[ωB97M(2)//PBE0-D3(BJ)] gas-phase reaction Sn(Me-amd)2 + H2O → Sn(OH)(Me-amd) + HMe-amd, Me-amd: N,N'-dimethylacetamidinato (remark: not checked against measurements): molar enthalpy of reaction, Δ_rH_m, at 298 K = 12.1 kJ/mol